compound & space group & system & functional & remark & result \\
\hline
amorphous mixed oxide of indium, gallium and zinc in the atomic proportions 3:1:1 & - & O atom (bonded to 4 In; 3.41 Å from the defect) at an O vacancy (charge +2; the missing O was bonded to 2 In, 1 Ga and 1 Zn; nearest metals Zn at 2.1 Å, In at 2.5 Å, In at 2.5 Å, Ga at 2.7 Å and In at 3.5 Å) & HSE06 on r2SCAN geometries & such values missed their lab check; a learned potential made the glass; includes a lasting rearrangement of the glass; the sign means little, as η is near 1 & quadrupole coupling C_Q of ¹⁷O 1.79 MHz \\
gas-phase reaction CH3C(CH2)NCH2 → CH3CCH2 + CH2N & - & - & CCSD(T)//PBE0-D3(BJ) & not checked against measurements & reaction enthalpy at 298 K 354.1 kJ/mol \\
second transition state in the aqueous cleavage of the Si-N bond of Si(NH2)(OH)2-NH2 (a cluster model of silicon nitride) by F⁻ & - & 3 further explicit waters, etchant at 1 mol/L, associative path; at this point: H transfer & B3LYP-D4/C-PCM & - & Si-N distance (bond to the leaving group) 1.871 Å; magnitude of the imaginary frequency 1031 cm-1 \\
amorphous SiO2 with 4.1 OH per nm² & - & tricarbonyl(trimethylenemethane)ruthenium adsorbed on a full inhibitor layer of pivalic acid (bound by tBuCOOH + OH* → C5H9O2* + H2O; 2.8 per nm²), 1.45 nm² cell, gas at 10 Pa & transition-state theory on ωB97M-V//r2SCAN+rVV10 & not checked against measurements; one patch of a glass that a learned potential made; the slab has a lower form; with estimated vibrations & log10 of the equilibrium fractional coverage by the intact molecule, ignoring reactions (250 °C) -7.4 \\
an isolated pair of neutral He and Ca atoms & - & lowest electronic state found, spin-unrestricted & scalar-relativistic Hartree-Fock & unlike r2SCAN's & net number of unpaired spins (0.4 Å apart) 0.00; net number of unpaired spins (0.45 Å apart) 0.00; net number of unpaired spins (0.5 Å apart) 0.00 \\
gaseous ReH3 & - & name: rhenium trihydride & r2SCAN-D4//ωB97X-D3(BJ) & not checked against measurements; the ion may have a lower form & anion vertical detachment energy 1.18 eV \\
HgI$_{2}$ in solid form & - & molecular crystal, space group Cmc21, 2 formula units per primitive cell & rev-vdW-DF2 & - & density 6.444 g/cm³; shortest lattice constant 4.597 Å; middle lattice constant 7.454 Å; longest lattice constant 13.668 Å; lowest optical phonon wavenumber at Γ 10 cm-1 \\
aqueous Zr-O scission with HF as the etching species (Zr(OH)$_{2}$F-OZr(OH)$_{3}$ cluster for ZrO$_{2}$) & - & +3 explicit H₂O, c(etchant) = 1 mol/L, metal first coordinates the entering group, alternative to the most favorable path found & ωB97M-V/SMD//B3LYP-D4 & this method missed its lab check; the metal has fewer neighbors than in many solids, so may react far more easily than its film; the metal may hold too few waters; ωB97M-V's barriers on metals are below measured ones; forms with a further bridge, which can be much lower, were left out & Gibbs energy barrier at 25 °C (largest rise from the reactants or any minimum reached first) 50.5 kJ/mol \\
titanium mononitride & Fm-3m & uniaxial tension along [111] superimposed on a constant hydrostatic tensile stress of 2 GPa, other stress components relaxed, stress and strain relative to the hydrostatic state & DFT (r2SCAN) & past the first instability in r2SCAN & strain enthalpy (at 30% tensile strain) 949.2 meV/atom; strain enthalpy (at 32.5% tensile strain) 1087.9 meV/atom; strain enthalpy (at 35% tensile strain) 1231.3 meV/atom; strain enthalpy (at 37.5% tensile strain) 1378.3 meV/atom; strain enthalpy (at 40% tensile strain) 1527.9 meV/atom; strain enthalpy (at 42.5% tensile strain) 1678.7 meV/atom \\
gas-phase ion-pair formation e⁻ + TaCl3(OiPr) → TaCl2(OiPr)⁺ + Cl⁻ + e⁻ & - & - & B2GP-PLYP-D3(BJ)//ωB97X-D3(BJ) & not checked against measurements & thermochemical threshold energy at 0 K 7.43 eV \\
m-hafnium dioxide & - & Hg incorporated on the Hf sublattice (HgHf), spin state with total moment 1 μB for defect charge -3 and 0 μB for defect charge -4, metastable form of the defect at charge -4 & DFT (r2SCAN) & one charge is never the lowest (negative U); such values missed their lab check & relaxation energy (charge -3, from the geometry of charge -4) 1.79 eV \\
the gas-phase dissociative ionization e⁻ + MnH(CO)2 → Mn(CO)2⁺ + H + 2 e⁻ & - & - & ωB97M-V//ωB97X-D3(BJ) & not checked against measurements; a ground state's spin is unsure & thermochemical threshold energy at 0 K 8.90 eV \\
Mg-Zr co-doped wurtzite AlN with 16.7% Mg and 16.7% Zr on the cation sites & - & zero stress, one Al$_{32}$Mg$_{8}$Zr$_{8}$N$_{48}$ special quasirandom structure (SQS) & DFT (LDA) & - & longitudinal sound speed along c at open circuit 8.49 km/s \\
isolated Li⁰–W⁰ atom pair & - & lowest-energy state found, zero impact parameter, as a function of c.m. collision energy & scalar-relativistic LDA & not checked against measurements & distance of closest approach (at 300 eV) 0.531 Å; distance of closest approach (at 1000 eV) 0.3483 Å; distance of closest approach (at 3000 eV) 0.219 Å \\
surface-bound Al(2,4-pentanedionate)(CH$_{3}$)$_{2}$ on RhAl (110), Al/Rh-terminated & - & acac: acetylacetonate & RPBE//rev-vdW-DF2 & the same calculation in rev-vdW-DF2 missed its lab check & adsorption energy (negative if bound) 0.82 eV; formation energy (against Al(s), CH4(g), H2O(g) and H2(g)) 6.62 eV \\
polar Pca2₁ Hf$_{0.5}$Zr$_{0.5}$O$_{2}$ with cation-site fractions of 6.25% In and 6.25% Ta & - & zero stress, single Hf$_{14}$Zr$_{14}$In$_{2}$Ta$_{2}$O$_{64}$ SQS, homogeneous polarization switching via the tetragonal phase & DFT (LDA) & the same calculation in r2SCAN+rVV10 missed its lab check; real films switch at far lower fields & intrinsic coercive field from the path's steepest slope (forward) 14.0 MV/cm; intrinsic coercive field from the path's steepest slope (backward) 14.9 MV/cm \\
amorphous Si$_{3}$N$_{4}$, surface groups: 4.3 NH$_{2}$/nm² + 4.3 NH/nm² & - & inhibitor layer of 2,2,6,6-tetramethyl-3,5-heptanedione (enol) (bound by Hthd + NH2* → C11H19O2* + NH3), 1.16 nm² of surface per supercell & HSE06-D3(BJ)//r2SCAN+rVV10 & r2SCAN+rVV10 missed its lab check on layers' densities and losses; one patch of a glass that a learned potential made; the slab has a lower form; this layer may not form & reaction energy per added molecule (from 0 to 0.9 per nm²) -0.60 eV; reaction energy per added molecule (from 0.9 to 1.7 per nm²) -0.48 eV; reaction energy per added molecule (from 1.7 to 2.6 per nm²) 3.66 eV \\
perovskite KTaO3 & - & (001) film at +2% biaxial strain, space group Amm2, pseudocubic axes a ≤ b & r2SCAN+rVV10 & not checked against measurements & lattice constant a 4.062 Å; lattice constant b 4.062 Å; lattice constant c 3.947 Å; volume per formula unit 65.11 Å³; mean bond angle at the anions that join octahedra 173.8 degrees \\
heterobilayer with GaSe-structured AlS on top of polar α-In$_{2}$Se$_{3}$ & - & 2×2 on √3×√3 cells, rotated by 30°, the polar layer strained to fit, the polar layer's dipole away from GaSe-type AlS, which lies on its sixfold side & r2SCAN+rVV10 & not checked against measurements & interlayer binding energy 12.00 meV/Å²; interlayer spacing between the facing atomic planes 3.460 Å; electrostatic potential step (vacuum above minus below) -1.216 V; electron transfer from the polar layer to GaSe-type AlS -2.48 ×10¹² cm⁻² \\
Rh$_{2}$Si(011) & Pnma & outer planes as cut: Rh2/Rh2/Si2/Si2 at depths of 0.0/0.9/1.1/2.1 Å, axes: 5.5 × 3.9 × 7.4 Å & RPBE//rev-vdW-DF2 & not checked against measurements & work function 4.27 eV \\
dissociation of adsorbed SiBrI into SiBr* and I* on Si-terminated t-MoSi$_{2}$(112) (tetragonal) & - & - & optB88-vdW//rev-vdW-DF2 & not checked against measurements; the surface itself rearranges & reaction energy (each species adsorbed separately) -0.22 eV \\
transfer of one nitrogen atom from adsorbed MoNI$_{3}$ to the Mo/N-terminated β-Mo$_{2}$N(001) surface to leave adsorbed MoI$_{3}$ & - & - & harmonic transition-state theory on optB88-vdW//rev-vdW-DF2 & the same calculation in rev-vdW-DF2 missed its lab check on barriers; the barrier may be far too high, as the path may not begin at the reactant's lowest pose; only an estimate, as no saddle converged & log10 of the backward rate constant in s⁻¹ (300 °C, per site at unit coverages) 7.7 \\
anatase TiO$_{2}$ co-doped with 4 Ga and 4 Ta on Ti sites per 8 formula units & - & minimum-energy configuration among those examined, no residual stress, sp. gr. P2/c, anatase parent-cell axes (a ≤ b), monodomain at constant strain and 0 K & r2SCAN+rVV10 with PBEsol's Born charges and ε∞ & this method missed its lab check & mean static permittivity 14.3; static permittivity along a 14.6; static permittivity along b 14.6; static permittivity along c 13.7 \\
anatase titania & I4$_{1}$/amd & N incorporated on the O sublattice (NO), charge +2, spin 1/2, about Cs symmetry, nucleus: O with 3 Ti at 1.90 to 1.98 Å, 2.69 Å from the atom with the most spin, mean of 2 alike & hybrid DFT (HSE06) & this charge is never the stable one & principal ¹⁷O hyperfine value (smallest in size) -1.62 MHz; principal ¹⁷O hyperfine value (middle in size) -2.15 MHz; principal ¹⁷O hyperfine value (largest in size) -10.4 MHz; core-polarization part of the isotropic ¹⁷O hyperfine coupling 2.11 MHz \\